{"compound": "bare Rh(111) surface", "system": "ordered monolayer of the alkyne C12H5F17 (R-C≡CH → RCC* + ½ H2, R = 1H,1H,2H,2H-perfluorodecyl)", "method": "BEEF-vdW on rev-vdW-DF2 geometries", "remark": "this kind of calculation missed its lab check", "grafting density σ with minimum energy per molecule (σ = 2.3, 2.68 or 3.22) [molecules/nm²]": 2.68}
{"compound": "bare Au(111) surface", "system": "ordered monolayer of the phosphonic acid C4H11O3P (R-PO(OH)2 → RPO3* + H2, R = butyl)", "method": "r²SCAN+rVV10 on rev-vdW-DF2 geometries", "remark": "this kind of calculation missed its lab check; without the herringbone reconstruction", "grafting density σ with minimum energy per molecule (σ = 3.43, 3.92 or 4.58) [molecules/nm²]": 3.43}
{"compound": "bare WC(0001), ending in W", "system": "ordered monolayer of the phosphonic acid C8H19O3P (R-PO(OH)2 → RPO3H* + ½ H2, R = octyl)", "method": "BEEF-vdW on rev-vdW-DF2 geometries", "remark": "this kind of calculation missed its lab check", "grafting density σ with minimum energy per molecule (σ = 3.42, 3.9 or 4.55) [molecules/nm²]": 4.55}
{"compound": "adsorbate-free rutile-type SnO2(110)", "system": "ordered monolayer of the carboxylic acid C13H23F3O2 (R-COOH → RCOO* + H*, R = 12,12,12-trifluorododecyl, H* on a surface anion)", "method": "optB88-vdW on rev-vdW-DF2 geometries", "remark": "this kind of calculation missed its lab check; sensitive to the slab's thickness; at one density or more, not every molecule is bonded to the surface; at one density or more, protons moved, so the layer isn't quite the equation's product", "grafting density σ with minimum energy per molecule (σ = 2.33, 3.11 or 4.66) [molecules/nm²]": 2.33}
{"compound": "clean (10-10) facet of AlN", "system": "ordered monolayer of the thiol C11H22S (R-SH → RS* + H*, R = undec-10-enyl, H* on a surface anion)", "method": "r²SCAN+rVV10 on rev-vdW-DF2 geometries", "remark": "this kind of calculation missed its lab check", "grafting density σ with minimum energy per molecule (σ = 2.59, 3.24 or 4.32) [molecules/nm²]": 3.24}
{"compound": "bare Ti(0001) surface", "system": "ordered monolayer of the phosphonic acid C12H27O3P (R-PO(OH)2 → RPO3H* + ½ H2, R = dodecyl)", "method": "rev-vdW-DF2", "remark": "this kind of calculation missed its lab check; r2SCAN+rVV10's magnetism here may be an artefact; at one density or more, without spin, though the layer may be magnetic; at one density or more, a packing that reacted further is lower, so the layer may not last", "grafting density σ with minimum energy per molecule (σ = 3.37, 3.85 or 4.49) [molecules/nm²]": 3.37}
{"compound": "uncovered β-Ga2O3 (010) surface", "system": "ordered monolayer of the alcohol C4H10O (R-OH → RO* + H*, R = butyl, H* on a surface anion)", "method": "rev-vdW-DF2", "remark": "this kind of calculation missed its lab check; at one density or more, includes a rearrangement of the surface", "grafting density σ with minimum energy per molecule (σ = 1.46, 2.91 or 4.37) [molecules/nm²]": 1.46}
{"compound": "bare Pt(111) surface", "system": "ordered monolayer of the phosphonic acid C11H25O4P (R-PO(OH)2 → RPO3H* + ½ H2, R = 11-hydroxyundecyl)", "method": "optB88-vdW on rev-vdW-DF2 geometries", "remark": "this kind of calculation missed its lab check; at one density or more, includes a rearrangement of the surface", "grafting density σ with minimum energy per molecule (σ = 3.75, 4.28 or 5) [molecules/nm²]": 5.00}
{"compound": "bare Al(111) surface", "system": "ordered monolayer of the thiol C4H10S (R-SH → RS* + ½ H2, R = butyl)", "method": "r²SCAN+rVV10 on rev-vdW-DF2 geometries", "remark": "this kind of calculation missed its lab check", "grafting density σ with minimum energy per molecule (σ = 3.63, 4.15 or 4.84) [molecules/nm²]": 3.63}
{"compound": "adsorbate-free monoclinic HfO2(-111) surface", "system": "ordered monolayer of the carboxylic acid C12H25NO2 (R-COOH → RCOO* + H*, R = 11-aminoundecyl, H* on a surface anion)", "method": "BEEF-vdW on rev-vdW-DF2 geometries", "remark": "this kind of calculation missed its lab check", "energetically most favourable coverage on a per-molecule basis, of 2.29 and 4.58 [molecules/nm²]": 2.29}
{"compound": "bare Re(0001)", "system": "ordered monolayer of the thiol C10H5F17S (R-SH → RS* + ½ H2, R = 1H,1H,2H,2H-perfluorodecyl)", "method": "rev-vdW-DF2", "remark": "this kind of calculation missed its lab check", "grafting density σ with minimum energy per molecule (σ = 2.54, 3.05 or 3.81) [molecules/nm²]": 3.05}
{"compound": "bare Nb(110)", "system": "ordered monolayer of the carboxylic acid C7H6O2 (R-COOH → RCOO* + ½ H2, R = phenyl)", "method": "optB88-vdW on rev-vdW-DF2 geometries", "remark": "this kind of calculation missed its lab check; at one density or more, a carboxylate has bent over, and binds through its carbon too", "grafting density σ with minimum energy per molecule (σ = 3.72, 4.34 or 5.21) [molecules/nm²]": 4.34}
{"compound": "bare RuO2(110)", "system": "ordered monolayer of the thiol C8H18S (R-SH → RS* + H*, R = octyl, H* on a surface anion)", "method": "optB88-vdW on rev-vdW-DF2 geometries", "remark": "this kind of calculation missed its lab check; r2SCAN+rVV10's magnetism here may be an artefact; at one density or more, a packing that reacted further is lower, so the layer may not last; at one density or more, without spin, though the layer may be magnetic", "grafting density σ with minimum energy per molecule (σ = 2.55, 3.4 or 5.1) [molecules/nm²]": 2.55}
{"compound": "bare Co(0001) surface", "system": "ordered monolayer of the phosphonic acid C7H9O3P (R-PO(OH)2 → RPO3H* + ½ H2, R = benzyl)", "method": "rev-vdW-DF2", "remark": "this kind of calculation missed its lab check", "grafting density σ with minimum energy per molecule (σ = 3.17, 3.81 or 4.76) [molecules/nm²]": 4.76}
{"compound": "adsorbate-free monoclinic ZrO2(001) surface", "system": "ordered monolayer of the carboxylic acid C13H26O2 (R-COOH → RCOO* + H*, R = dodecyl, H* on a surface anion)", "method": "rev-vdW-DF2", "remark": "this kind of calculation missed its lab check; at one density or more, includes a rearrangement of the surface", "energetically most favourable coverage on a per-molecule basis, of 2.48 and 3.73 [molecules/nm²]": 2.48}
{"compound": "bare Ir(111) surface", "system": "ordered monolayer of the carboxylic acid C13H26O2 (R-COOH → RCOO* + ½ H2, R = dodecyl)", "method": "r²SCAN+rVV10 on rev-vdW-DF2 geometries", "remark": "this kind of calculation missed its lab check", "grafting density σ with minimum energy per molecule (σ = 3.93, 4.49 or 5.24) [molecules/nm²]": 4.49}
{"compound": "clean (10-10) facet of GaN", "system": "ordered monolayer of the phosphonic acid C18H39O3P (R-PO(OH)2 → RPO3H* + H*, R = octadecyl, H* on a surface anion)", "method": "optB88-vdW on rev-vdW-DF2 geometries", "remark": "this kind of calculation missed its lab check; at one density or more, protons moved, so the layer isn't quite the equation's product", "grafting density σ with minimum energy per molecule (σ = 2.43, 3.04 or 4.06) [molecules/nm²]": 3.04}
{"compound": "H-terminated diamond(111), with one H on each top C atom", "system": "ordered monolayer of the alkene C8H8 (C-H* + R-CH=CH2 → C-CH2CH2R*, R = phenyl)", "method": "optB88-vdW on rev-vdW-DF2 geometries", "remark": "this kind of calculation missed its lab check", "grafting density σ with minimum energy per molecule (σ = 3.65, 4.56 or 5.21) [molecules/nm²]": 4.56}
{"compound": "bare NiAl(110)", "system": "ordered monolayer of the alkyne C8H6 (R-C≡CH → RCC* + ½ H2, R = phenyl)", "method": "rev-vdW-DF2", "remark": "this kind of calculation missed its lab check", "energetically most favourable coverage on a per-molecule basis, of 3.46 and 4.33 [molecules/nm²]": 3.46}
{"compound": "bare Ta(110) surface", "system": "ordered monolayer of the phosphonic acid C11H26NO3P (R-PO(OH)2 → RPO3H* + ½ H2, R = 11-aminoundecyl)", "method": "BEEF-vdW on rev-vdW-DF2 geometries", "remark": "this kind of calculation missed its lab check", "grafting density σ with minimum energy per molecule (σ = 3.72, 4.35 or 5.21) [molecules/nm²]": 4.35}
{"compound": "bare Ni(111) surface", "system": "ordered monolayer of the phosphonic acid C8H19O3P (R-PO(OH)2 → RPO3H* + ½ H2, R = octyl)", "method": "rev-vdW-DF2", "remark": "this kind of calculation missed its lab check", "grafting density σ with minimum energy per molecule (σ = 3.21, 3.85 or 4.81) [molecules/nm²]": 4.81}
{"compound": "Si(110) with a full monolayer of atomic H in atop positions", "system": "ordered monolayer of the alkyne C10H18 (Si-H* + R-C≡CH → Si-CH=CHR*, R = octyl)", "method": "rev-vdW-DF2", "remark": "this kind of calculation missed its lab check", "energetically most favourable coverage on a per-molecule basis, of 3.19 and 4.79 [molecules/nm²]": 3.19}
{"compound": "bare Ag(111) surface", "system": "ordered monolayer of the phosphonic acid C12H27O3P (R-PO(OH)2 → RPO3* + H2, R = dodecyl)", "method": "BEEF-vdW on rev-vdW-DF2 geometries", "remark": "this kind of calculation missed its lab check", "grafting density σ with minimum energy per molecule (σ = 3.47, 3.97 or 4.63) [molecules/nm²]": 3.47}
{"compound": "wurtzite ZnO, clean (10-10) surface", "system": "ordered monolayer of the sulfonic acid C18H38O3S (R-SO3H → RSO3* + H*, R = octadecyl, H* on a surface anion)", "method": "optB88-vdW on rev-vdW-DF2 geometries", "remark": "this kind of calculation missed its lab check", "grafting density σ with minimum energy per molecule (σ = 2.39, 2.98 or 3.98) [molecules/nm²]": 2.98}